First-principles data

Crystal, Space group, Case, Functional, Remark, Result, lab value
Fe2Pt6CuAg, "Cm, #8", -, rSCAN, -, net magnetic moment 0.82 μB/atom, -
Mo2TaNbAs6, Cm, at 12 GPa, r²SCAN, -, volume 16.8 Å³/atom, -
Sc2GeS4, "C2/m, #12", -, MACE-MPA-0 (machine-learned potential), -, lowest optical phonon at the zone centre (negative if imaginary) 38.74 cm⁻¹, -
Pb3Hg3S2Te4, "P3m1, #156", -, r²SCAN, -, formation energy -0.24 eV/atom, -
anti-ReO3 Cu3N, -, -0.8% biaxial strain in the (110) plane, WC, doubtful: the gap is so narrow that the bands may be crossed or inverted, computed smallest direct gap 0.470 eV, "Cu3N (Pm-3m): smallest direct gap = 1.9 eV (direct Tauc gap, N-rich film sputtered in N2+Ar at 5.0 Pa, surface oxidised, transmission)"
Ta2FeCu, "P4/mmm, #123", on the lattice of Hf2FeCu, AM05, -, net magnetic moment 0.24 μB/atom, -
Hf2ZrS4Te2, "P3m1, #156", -, HSE06+D3(BJ), doubtful: it includes the strain energy of another functional's geometry, formation energy -1.55 eV/atom, -
WCo2Al, "Fm-3m, #225", on the lattice of TaCo2Al, LDA, -, net magnetic moment 0.38 μB/atom, -
PaRu2In, Fm-3m, +0.8% biaxial strain in the (001) plane, GGA-PBEsol, -, lowest optical phonon at the zone centre (negative if imaginary) 95.16 cm⁻¹, -
C4H12Cl2CoN20, "P4nc, #104", at 4 GPa, GGA-PBEsol, -, lowest optical phonon at the zone centre (negative if imaginary) 70.29 cm⁻¹, -
YAu2GaAl, P4/nmm, "+1.6% biaxial strain in the (001) plane, other dimensions held", r²SCAN, doubtful, energy relative to the unstrained cell 6.965 meV/atom, -
ZrNbNi2Si4, P4mm, -, PET-OMat-S (machine-learned potential), -, elastic constant C44 116.3 GPa; Poisson's ratio (Hill average) 0.249; longitudinal speed of sound in a polycrystal 6.675 km/s; transverse speed of sound in a polycrystal 3.861 km/s; elastic Debye temperature 522.4 K, -
AlIn5P6, "P31m, #157", -, PET-MAD-S 1.6 (machine-learned potential), -, volume 24.8 Å³/atom, -
Al2SnTe, I-42d, on the lattice of Al2SnSe, HSE06, -, computed band gap 1.47 eV, -
BaRuO4, "I4_1/a, #88", -, MS1, not the ground state, mean electron effective mass 1.95 m_e, -
BaCuZn2, "Cmcm, #63", -, r²SCAN, -, longest distance from Zn to its first shell of neighbours 2.765 Å, -
YPtSn, "F-43m, #216", -, GGA-PBEsol, -, formation energy -1.05 eV/atom, -
TaWNb2Si4As4, "I4mm, #107", -, PBEsol+DMFT, -, largest lasting moment of a d shell in the paramagnet 0.000 μB; largest instantaneous moment of a d shell 1.702 μB; mass enhancement of the quasiparticles 1.020, -
BaAgNiAl5, "C2/m, #12", -, PBEsol+DMFT, -, computed band gap 0.00 eV, -
Li2Al2SeS3, Amm2, P1 order with 50% unlike pairs, optB88-vdW, -, mean electron effective mass 0.30 m_e, -
ordered Rb0.4Na0.6Br, "C2/m, #12", +0.5% uniaxial strain along [001], GGA-PBEsol, -, "hole mass (harmonic mean over directions) 1.248 m_e; energy relative to the unstrained cell 0.027 meV/atom; uniaxial stress, positive in tension 0.101 GPa", -
Hf2NbGa2, "P4/mbm, #127", -, LAK, -, computed band gap 0.00 eV, -
Zn8SeTe7, Pmm2, -, Stillinger-Weber (force field), -, lowest optical phonon at the zone centre (negative if imaginary) 53.98 cm⁻¹, -
SbGaO2Se, "P4mm, #99", +0.75% biaxial strain in the (001) plane, GGA-PBEsol, -, volume 16.5 Å³/atom, -
Hf2Zr2NbS10, "P3m1, #156", -, LDA, doubtful: it includes the strain energy of another functional's geometry, formation energy -1.68 eV/atom, -
Ti2S, "P6_3/mmc, #194", on the lattice of Ti2Se, PET-MAD-S 1.6 (machine-learned potential), -, elastic constant C44 74.99 GPa; Poisson's ratio (Hill average) 0.226; longitudinal speed of sound in a polycrystal 6.947 km/s; transverse speed of sound in a polycrystal 4.135 km/s; elastic Debye temperature 525.6 K, -
NaCl-type InTe, -, -2% uniaxial strain along [110], HSE03, -, density of states within about 0.2 eV of the Fermi level 0.449 states/eV per atom; mean Fermi velocity 10.11 10⁵ m/s, -
MoCo5, "Cmmm, #65", -, GGA-PBEsol, -, density of states within about 0.2 eV of the Fermi level 1.323 states/eV per atom; spin polarisation near the Fermi level -23.03 %; largest spin moment on one atom 1.065 μB, -
YSc2Pd3, P4/mmm, -, PET-OMat-S (machine-learned potential), -, volume 19.4 Å³/atom, -
FePt3Ni4, "Immm, #71", -, vdW-DF2, doubtful: it includes the strain energy of another functional's geometry, formation energy -0.03 eV/atom, -
Ti6AlGa2N3, C2/m, C2/m order with 67% unlike pairs, HSE06, -, computed band gap 0.00 eV, -
Sr2Ca2AsBiO, "I4mm, #107", -, PBEsol+D3(BJ), -, mean electron effective mass 0.17 m_e, -